NbOBrI2 (C2/m), Mo substituting for Nb, 1 in 6
functional: r²SCAN+rVV10
net spin moment of the cell: 1 μB

Al₄Sc₃YN₈ (No. 8), neutral vacant Al site (site 4 of 4), supercell of 48 atoms
functional: r²SCAN+D3(BJ)
remark: doubtful: the moment doesn't fit the electron count, so bands are partly filled on this k-mesh
net spin moment of the cell: 2.201 μB
largest spin moment on one atom: 0.463 μB